First-principles data

compound, system, functional, remark, shortest bond from adsorbate N to surface Ti [Å]
"Hf(NEtMe)4 adsorbed on TiN(111), with a full layer of O in the places of the next N", "intact molecule, surface coverage 0.68 nm^-2", rev-vdW-DF2, an idealized termination; a bond of the surface opens, 2.06